Compound  Symmetry  Method  Absorption cross section per unit volume of a small sphere in water from 400 to 700 nm [μm²/μm³]  Absorption cross section per unit volume of a small sphere in water from 700 to 1350 nm [μm²/μm³]
MgHfPd3  Cm, No. 8  r2SCAN  14  7.2
Zr2Ag3Al2  Cmmm, No. 65  r2SCAN  17  4.7
CaHfCu2  P4/mmm, No. 123  r2SCAN  25  8.4
AuGeBi  C2, No. 5  r²SCAN+rVV10  9.4  2.1
HfAuZn2  P4/mmm, No. 123  r2SCAN  24  5.3
Ba2Pd2Sn  Immm, No. 71  r2SCAN  24  7.3
PdAg2Bi  F-43m, No. 216  r2SCAN  15  4.8
Sc4CNS2  P2/m, No. 10  r2SCAN  9.1  15